Calculated properties

| crystal | space group | method | electrons per atom (filled shells, Yb 5d) | electrons per atom (filled shells, Yb 4f) | band centre from the Fermi level (filled shells, Yb 4f) [eV] | electrons per atom (filled shells, Ir 5d) | band centre from the Fermi level (filled shells, Ir 5d) [eV] | electrons per atom (filled shells, Sb 5s) |
|---|---|---|---|---|---|---|---|---|
| Ir1 Sb1 Yb1 | No. 62 | r2SCAN | 2.0 | 13.6 | -0.57 | 8.2 | -2.56 | 1.3 |